DFT results

1. rutile SnO2 in P42/mnm, Rh on Sn's site, charge 0, spin 1/2, about D2h symmetry, nucleus: O with 1 Rh at 1.97 Å and 2 Sn at 2.10 Å, 1.97 Å from the atom with the most spin, mean of 2 alike: DD-PBE0 on HSE06 geometries isotropic ¹⁷O hyperfine coupling a -8.22 MHz, axial ¹⁷O hyperfine coupling b (A∥ = a + 2b) -16.9 MHz, quadrupole coupling eQVzz/h of ¹⁷O 5.81 MHz, net spin on the atom (in its Voronoi cell) 0.096 electrons
2. hexagonal La$_2$O$_3$ in P-3m1, substitutional Cu on the La site (CuLa), charge +1, spin 1/2, about C1 symmetry, nucleus: O with 4 La at 2.37 to 2.45 Å, 2.92 Å from the atom with the most spin: PBEsol on HSE06 geometries (remark: a lower, rearranged state exists) isotropic ¹⁷O hyperfine coupling a -2.83 MHz, axial ¹⁷O hyperfine coupling b (A∥ = a + 2b) -8.98 MHz, quadrupole coupling eQVzz/h of ¹⁷O -1.22 MHz, net spin on the atom (in its Voronoi cell) 0.057 electrons